Task: estimate the rev-vdW-DF2 result for solid Fe(C17H23)2 (C17H23 has SMILES Cc1ccc(C)[c-]2c(C(C)C)cc(C(C)C)c12) (molecular crystal, space group P-1, Z = 4 in the primitive cell) (remark: this method missed its lab check on differences between like compounds; this functional's sublimation energies depend on the pseudopotentials).
Answer: vibrationless sublimation energy Δ_subE at 0 K 152.3 kJ mol⁻¹, heat of sublimation at 298 K (approximated as static energy − 2RT) 147.4 kJ mol⁻¹, energy required to separate the crystal into isolated molecules frozen at their crystal geometry 157.7 kJ mol⁻¹ and conformational energy change from the in-crystal to the relaxed gas-phase geometry -5.4 kJ mol⁻¹